Simulation summary

Na2O7Sb4 (C2/c), at 300 K by r2SCAN meta-GGA → phonon thermal conductivity in the a direction inside one 100 nm grain 0.87 W m-1 K-1, single-grain lattice thermal conductivity κl (b axis, 100 nm grain) 1.1 W m-1 K-1, c-axis κph within one 100 nm crystallite 1.6 W m-1 K-1
CaCoO8P2Sr (P-1), at 300 K by r2SCAN+U → phonon thermal conductivity in the a direction inside one 100 nm grain 1.6 W m-1 K-1, single-grain lattice thermal conductivity κl (b axis, 100 nm grain) 1.7 W m-1 K-1, c-axis κph within one 100 nm crystallite 1.5 W m-1 K-1
AlCuTe4Zn2 (I-42m), at 300 K by r2SCAN+rVV10 → phonon thermal conductivity in the a direction inside one 100 nm grain 4.9 W m-1 K-1, single-grain lattice thermal conductivity κl (b axis, 100 nm grain) 4.9 W m-1 K-1, c-axis κph within one 100 nm crystallite 4.3 W m-1 K-1
Ga2MnS3Se (P1), at 600 K by r2SCAN meta-GGA → phonon thermal conductivity in the a direction inside one 100 nm grain 2.2 W m-1 K-1, single-grain lattice thermal conductivity κl (b axis, 100 nm grain) 2.3 W m-1 K-1, c-axis κph within one 100 nm crystallite 3.0 W m-1 K-1